DFT (PBEsol) gives YScAl2N4 (R-3m) an elastic tensor component C13 of 96.76 GPa, an elastic tensor component C33 of 465.0 GPa and an elastic tensor component C44 of 123.6 GPa.
r2SCAN meta-GGA predicts that Cs3AgO (P63/mmc) has an average volume per atom of 40.8 Å3/atom.
PBE+D3(BJ) gives a Sb-on-S substitution in Ga4SSe2Te (P3m1) (1 of 4 replaced) (remark: doubtful) a substitutional energy of 1.78 eV.
HSE06@PBE predicts that the (100) surface of orthorhombic ZnGeN2 (Pna21) (11.0 Å film) has a computed band gap E_g of 2.17 eV. Measurements on bulk ZnGeN2 (Pna21) find a band gap of 3.4 eV (photoluminescence).
SevenNet-l3i5 (machine-learned potential) gives the (110) surface of CrTi3ZrN5 (I4mm) (8.6 Å film) a surface formation energy of 1.11 J m-2.
DFT (PBE) predicts that a neutral Ga monovacancy in ordered Al0.5Ga0.5P (P-4m2) (32-atom supercell, elemental reference states) (remark: doubtful: it includes the strain energy of another functional's geometry) has a formation energy E_f of 4.47 eV.
DFT (PBEsol) predicts that the (010) surface of LiBi2 (Cmcm) (7.6 Å film) has a near-Fermi-level density of states (DOS, window half-width ≈ 0.2 eV) of 0.474 states/eV per atom.
PBE+D3(BJ) predicts that a two-dimensional (2D) nanosheet of NbS2Se2Ta (C2/m) (1L nanosheet) has a cleavage energy E_cl of 0.52 J m-2.
DFT (PBE) predicts that the CHfNZr (11-20) surface (P3m1) (t_film = 6.4 Å) has a near-Fermi-level density of states (DOS, window half-width ≈ 0.2 eV) of 0.518 states/eV per atom.
DFT (PBE) gives an O-on-N substitution (site 1 of 4) in HfN3Ti2 (P-3m1) (4.17% O substitution) a near-Fermi-level density of states (DOS, window half-width ≈ 0.4 eV) of 0.387 states/eV per atom.
DFT (PBE) gives a neutral Zn-on-Hg antisite defect (site 2 of 2) in CdHg2Te4Zn (I-4) (32-atom supercell, elemental reference states) (remark: doubtful: it includes the strain energy of another functional's geometry) a formation energy E_f of -0.40 eV.
DFT-LDA predicts that a Mg-on-Zn substitution in gahnite (zinc aluminate) (1 of 4 replaced) has a computed max. energy gap near E_F of 4.452 eV and a computed highest occupied to lowest unoccupied eigenvalue gap of 4.452 eV.